At the HSE06 level, a regular Si-Si bond with added F near the interface of Si4O5N2 on Si(001) (1.0 Å into the Si from interface 1) (remark: one site in one model; the defect moves or rebonds away from this site; not checked against measurements) shows an energy gain on capture of a free F atom (positive if bound) without change of the charge state 0 of 3.86 eV and a binding energy relative to an isolated F atom with the Fermi level at the Si conduction band minimum (positive = bound) of 3.93 eV.

At the r²SCAN+rVV10 level, the band of the rock of CH3 bonded to N (mixed with the rock of CH3 bonded to C; the higher in wavenumber of 2 such; 2 modes per cell) at the reacting site after the step N-H* + Hf(NEtMe)4 → N-Hf(NEtMe)3* + HNEtMe on α-cristobalite SiO2(101) with 4.9 NH2 per nm² (1.6 nm² cell) (remark: not checked against measurements; one of several forms of this termination; the product may have lower forms) shows an integrated IR absorption intensity per cell, polarised along the surface normal of 2.1 km/mol.